{"formula": "Ni2CuIn", "sg": "I-4m2", "xc": "r2SCAN", "electronic DOS in a window of about ±0.2 eV centered on the Fermi energy [states/eV per atom]": 0.554, "average Fermi velocity [10⁵ m/s]": 5.130}
{"formula": "Co2PtNi3", "sg": "Amm2", "xc": "HSEsol", "electronic DOS in a window of about ±0.2 eV centered on the Fermi energy [states/eV per atom]": 0.333, "spin polarisation near the Fermi level [%]": -33.79, "maximum atom-resolved spin moment [μB]": 2.160}
{"formula": "ScAl2(11-20) surface", "sg": "P6/mmm", "case": "thickness t = 13.4 Å", "xc": "mBEEF", "electronic DOS in a window of about ±0.2 eV centered on the Fermi energy [states/eV per atom]": 0.452}
{"formula": "V5Au(100) surface", "sg": "Cmmm", "case": "thickness t = 4.4 Å", "xc": "PBEsol", "electronic DOS in a window of about ±0.2 eV centered on the Fermi energy [states/eV per atom]": 1.309}
{"formula": "Zr2CuZn6", "sg": "P-3m1", "xc": "HSEsol+SOC", "electronic DOS in a window of about ±0.2 eV centered on the Fermi energy [states/eV per atom]": 0.437}
{"formula": "Y4Ag2InGa", "sg": "R-3m", "xc": "LDA", "electronic DOS in a window of about ±0.2 eV centered on the Fermi energy [states/eV per atom]": 0.874}
{"formula": "NbMnRuIr(110) surface", "sg": "F-43m", "case": "thickness t = 4.4 Å", "xc": "r2SCAN", "electronic DOS in a window of about ±0.2 eV centered on the Fermi energy [states/eV per atom]": 0.826, "spin polarisation near the Fermi level [%]": 12.13, "maximum atom-resolved spin moment [μB]": 4.187}
{"formula": "Ti2Pd2Sn(10-11) surface", "sg": "R-3m", "case": "thickness t = 3.7 Å", "xc": "r2SCAN", "electronic DOS in a window of about ±0.2 eV centered on the Fermi energy [states/eV per atom]": 0.886, "spin polarisation near the Fermi level [%]": 44.47, "maximum atom-resolved spin moment [μB]": 0.737}
{"formula": "Mn3B4(100) surface", "sg": "Immm", "case": "thickness t = 7.3 Å", "xc": "r2SCAN", "electronic DOS in a window of about ±0.2 eV centered on the Fermi energy [states/eV per atom]": 0.338, "spin polarisation near the Fermi level [%]": -18.73, "maximum atom-resolved spin moment [μB]": 3.709}
{"formula": "CaRuBN", "sg": "P4/nmm", "xc": "PBEsol", "electronic DOS in a window of about ±0.2 eV centered on the Fermi energy [states/eV per atom]": 0.507, "Voigt–Reuss–Hill shear modulus [GPa]": 57.93, "aggregate Young's modulus Y (VRH) [GPa]": 154.7, "elastic stiffness coefficient c11 [GPa]": 227.7, "elastic stiffness coefficient c12 [GPa]": 173.0, "elastic stiffness coefficient c13 [GPa]": 78.68}
{"formula": "NbNi2Sn", "sg": "Fm-3m", "case": "(110) surface, 10.8 Å film", "xc": "HSE06", "electronic DOS in a window of about ±0.2 eV centered on the Fermi energy [states/eV per atom]": 0.365}
{"formula": "CoGe", "sg": "Pnma", "xc": "LDA", "electronic DOS in a window of about ±0.2 eV centered on the Fermi energy [states/eV per atom]": 0.814}
{"formula": "Nb5Pt4Cu(110) surface", "sg": "P4/mmm", "case": "thickness t = 7.9 Å", "xc": "HSE06", "remark": "doubtful", "electronic DOS in a window of about ±0.2 eV centered on the Fermi energy [states/eV per atom]": 0.734}
{"formula": "Nb2Ru3In", "sg": "P4/mmm", "xc": "WC", "electronic DOS in a window of about ±0.2 eV centered on the Fermi energy [states/eV per atom]": 0.844}
{"formula": "Ti6In2N", "case": "(111) film, about 10 Å thick (on the ordered crystal's own axes)", "xc": "HSE06", "electronic DOS in a window of about ±0.2 eV centered on the Fermi energy [states/eV per atom]": 0.609}
{"formula": "SiTe", "sg": "P-3m1", "case": "two-dimensional crystal, layer number N = 1", "xc": "LDA", "electronic DOS in a window of about ±0.2 eV centered on the Fermi energy [states/eV per atom]": 0.165}
{"formula": "CrAu8Ag2(001) surface", "sg": "P-1", "case": "thickness t = 22.7 Å", "xc": "r2SCAN", "remark": "not the ground state", "electronic DOS in a window of about ±0.2 eV centered on the Fermi energy [states/eV per atom]": 0.296, "spin polarisation near the Fermi level [%]": 12.24, "maximum atom-resolved spin moment [μB]": 3.915}
{"formula": "SrPd2P4", "case": "(100)-oriented slab, roughly 10 angstroms thick, using the ordered phase's crystallographic axes", "xc": "r2SCAN", "electronic DOS in a window of about ±0.2 eV centered on the Fermi energy [states/eV per atom]": 0.157}
{"formula": "Cr3Rh4", "sg": "I4/mmm", "xc": "r2SCAN", "electronic DOS in a window of about ±0.2 eV centered on the Fermi energy [states/eV per atom]": 0.902}
{"formula": "V4InAlC2(11-20) surface", "sg": "P-6m2", "case": "thickness t = 5.9 Å", "xc": "r2SCAN+D3(BJ)-ATM", "electronic DOS in a window of about ±0.2 eV centered on the Fermi energy [states/eV per atom]": 0.534}
{"formula": "Ti4Co", "sg": "I4/m", "xc": "HISS", "electronic DOS in a window of about ±0.2 eV centered on the Fermi energy [states/eV per atom]": 0.695}
{"formula": "Mg3In2Ga", "sg": "Cmmm", "case": "(010) surface, 13.6 Å film", "xc": "PBEsol", "remark": "doubtful", "electronic DOS in a window of about ±0.2 eV centered on the Fermi energy [states/eV per atom]": 0.420}
{"formula": "Sr2PtI(100) surface", "sg": "P21/m", "case": "thickness t = 12.3 Å", "xc": "PBEsol", "remark": "doubtful", "electronic DOS in a window of about ±0.2 eV centered on the Fermi energy [states/eV per atom]": 0.378}
{"formula": "Zr3In", "case": "(0001)-oriented slab, film thickness ~10 Å", "xc": "v2-sregTM", "electronic DOS in a window of about ±0.2 eV centered on the Fermi energy [states/eV per atom]": 1.532}
{"formula": "In3Se4", "sg": "C2/m", "case": "(110) surface, 3.8 Å film", "xc": "r2SCAN+SOC", "remark": "doubtful: a missing or small moment may come from starting with too little spin, or none", "electronic DOS in a window of about ±0.2 eV centered on the Fermi energy [states/eV per atom]": 0.796}
{"formula": "Hf3N(10-10) surface", "sg": "R-3c", "case": "thickness t = 8.0 Å", "xc": "HSE06", "electronic DOS in a window of about ±0.2 eV centered on the Fermi energy [states/eV per atom]": 0.464}
{"formula": "PdAu6In2(100) surface", "sg": "C2/m", "case": "thickness t = 8.9 Å", "xc": "TM", "remark": "doubtful", "electronic DOS in a window of about ±0.2 eV centered on the Fermi energy [states/eV per atom]": 0.283}
{"formula": "Pd4Ni5", "sg": "I4/mmm", "case": "(110) surface, 11.0 Å film", "xc": "r2SCAN", "electronic DOS in a window of about ±0.2 eV centered on the Fermi energy [states/eV per atom]": 0.964, "spin polarisation near the Fermi level [%]": -74.09, "maximum atom-resolved spin moment [μB]": 0.988}
{"formula": "YZn2Ga", "case": "(10-10)-oriented slab, thickness ≈ 7 Å, indices referred to the ordered cell, La substituted for the outermost Y", "xc": "SG4", "electronic DOS in a window of about ±0.2 eV centered on the Fermi energy [states/eV per atom]": 0.540}
{"formula": "BaSrPdGa(11-20) surface", "sg": "R3m", "case": "thickness t = 6.7 Å", "xc": "r2SCAN", "electronic DOS in a window of about ±0.2 eV centered on the Fermi energy [states/eV per atom]": 0.916}
{"formula": "MgPd3P", "sg": "P21/m", "case": "(010) surface, 3.9 Å film", "xc": "HSE12s", "electronic DOS in a window of about ±0.2 eV centered on the Fermi energy [states/eV per atom]": 0.320}
{"formula": "LaZnAl(110) surface", "sg": "C2/m", "case": "thickness t = 15.8 Å", "xc": "PBEsol", "electronic DOS in a window of about ±0.2 eV centered on the Fermi energy [states/eV per atom]": 0.653}